We ran G0W0 from r2SCAN (with r2SCAN's spin-orbit coupling added) on α-niobium(IV) oxide (space group I41/a) and found that its calculated direct QP gap (G₀W₀+SOC) is 1.38 eV and its calculated direct QP gap minus fundamental QP gap (G_0W_0, SOC included) is 0.11 eV.
When Al2As4Sr3 (space group C2/c) is calculated with G0W0 from r2SCAN (with r2SCAN's spin-orbit coupling added), the calculated direct QP gap (G₀W₀+SOC) is 2.20 eV and the calculated direct QP gap minus fundamental QP gap (G_0W_0, SOC included) is 0.00 eV.
We ran G0W0 from r2SCAN (with r2SCAN's spin-orbit coupling added) on ordered Ga0.5Al0.5Sb (space group R3m) and found that its calculated direct QP gap (G₀W₀+SOC) is 0.98 eV and its calculated direct QP gap minus fundamental QP gap (G_0W_0, SOC included) is 0.00 eV.
We ran G0W0 from r2SCAN (with r2SCAN's spin-orbit coupling added) on Mg2S3Zn (space group Fdd2) and found that its calculated direct QP gap (G₀W₀+SOC) is 4.83 eV and its calculated direct QP gap minus fundamental QP gap (G_0W_0, SOC included) is 0.00 eV.